Calculated properties

r²SCAN on r²SCAN+rVV10 geometries gives a surface N atom (bonded to 2 Si, and to Al of the adsorbate; 1.5 Å below the adsorbate-free surface's top heavy atom) beside the adsorbed product of the step N-AlMeCl* + NH3 → N-AlCl(NH2)* + CH4 (earlier: AlMe2Cl monomer binds at N-H and loses Me as CH4) on (0001) surface of β-Si₃N₄ with NH₂ and NH coverages of 6.0 and 6.0 nm⁻² (surface coverage 0.67 nm⁻²) (remark: the product may have lower forms) a ground-state Bader charge of N of -2.32 e and a Bader charge on N in the core-hole state, including the charge of the hole of -1.72 e.

r²SCAN on r²SCAN+rVV10 geometries gives an N atom (in a molecule with no bond to the surface; bonded to C and N; accepting an H bond from O) of intact adsorbed 1,2,4-triazole on α-cristobalite SiO2(101) with 4.9 single silanols per nm² (coverage 0.61 per nm²) a ground-state Bader charge of N of -0.73 e, a Bader charge on N in the core-hole state, including the charge of the hole of -0.74 e and a Bader electron gain ΔN of the adsorbate in response to core ionization (overestimates the transferred charge) of 0.12.

r2SCAN gives Al on Ga's site next to a vacancy of Ga in wurtzite GaN [P63mc] (charge -3, atom: N with 1 Al at 1.79 Å and 2 Ga at 1.85 Å, 1.8 Å from the defect) a ground-state Bader charge of N of -1.82 e and a Bader charge difference Δq of N (defective minus pristine crystal) of -0.21 e.

r²SCAN on r²SCAN+rVV10 geometries predicts that a surface N atom (bonded to 2 H, and to Si of the adsorbate; donating an H bond to Cl, donating an H bond to N; 1.4 Å above the adsorbate-free surface's top heavy atom) beside reacted SiH2Cl2 (split into ClH4NSi (with NH2 from the slab, with no bond to the surface) and Cl (on Si)) on Si(100)-(2×1), with one NH2 and one H on each dimer, and every NH2 on the same side of the row (coverage 0.85 per nm²) (remark: other products may be lower) has a ground-state Bader charge of N of -1.68 e and a Bader charge on N in the core-hole state, including the charge of the hole of -1.43 e.

r²SCAN on r²SCAN+rVV10 geometries gives an N atom (bonded to 3 H, and to Al of the surface) of intact adsorbed NH3 on amorphous Al2O3 with 7.2 F per nm² (coverage 0.90 per nm²) (remark: one small patch, and a learned potential made the glass; the surface is metastable, as it has a lower form; a bond of the surface opens) a ground-state Bader charge of N of -1.37 e, a Bader charge on N in the core-hole state, including the charge of the hole of -1.43 e and a Bader electron gain ΔN of the adsorbate in response to core ionization (overestimates the transferred charge) of 0.12.

r2SCAN predicts that substitutional arsenic on the nitrogen site in wurtzite AlN (charge 0, atom: N with 4 Al at 1.91 to 1.92 Å, 4.9 Å from the defect) has a ground-state Bader charge of N of -2.41 e and a Bader charge difference Δq of N (defective minus pristine crystal) of -0.01 e.

r²SCAN on r²SCAN+rVV10 geometries predicts that an N atom (bonded to 2 C and Hf, and to Hf of the surface; N-C 1.48 to 1.49 Å, N-Hf 2.35 Å, N-surface Hf 2.16 Å) of intact adsorbed Hf(NMe2)4 on fluorinated m-HfO₂(1̄11) at a coverage of 18.3 F atoms nm⁻² (surface coverage 0.76 nm⁻²) (remark: the surface is metastable, as it has a lower form; a bond of the surface opens) has a ground-state Bader charge of N of -1.29 e, a Bader charge on N in the core-hole state, including the charge of the hole of -1.20 e and a Bader electron gain ΔN of the adsorbate in response to core ionization (overestimates the transferred charge) of 0.25.

r²SCAN on r²SCAN+rVV10 geometries gives an N atom (bonded to 2 C and Sn, and to Mo of the surface; one of 2 alike) of intact adsorbed Sn(NMe2)4 on bare Mo(110) (coverage 0.89 per nm²) (remark: at best metastable, as a reacted form is lower) a ground-state Bader charge of N of -1.28 e, a Bader charge on N in the core-hole state, including the charge of the hole of -1.22 e and a Bader electron gain ΔN of the adsorbate in response to core ionization (overestimates the transferred charge) of 0.66.